Simulation summary

Task: estimate the r²SCAN+rVV10 result for the reaction O-GeH3* + H2O → O-GeH2(OH)* + H2 (co-reactant's ligand exchange; following O-H* + Ge2H6 → O-GeH3* + GeH4; the grafted Ge is bonded to one O of the surface; GeH3 = germyl) on SiO₂(101) (α-cristobalite, 4.9 single silanols/nm²) (1.63 nm² cell) (remark: charges from the smooth valence density).
Answer: Bader charge on the reacting Ge atom in the transition state 1.84 e

Q: What does DD-r²SCAN give for Nb on Hf's site next to interstitial H in monoclinic HfO2 [P21/c] (in its lowest form at each charge) (remark: not checked against measurements)?
A: The relaxation volume in charge state 0 is -1.8 Å³, the strain derivative of the formation energy in charge state 0 under tensile biaxial strain in the (001) plane is -22 meV/% and the strain coefficient of the formation energy for uniaxial stress along [100], tension positive, charge state q = 0 is 6 meV/%.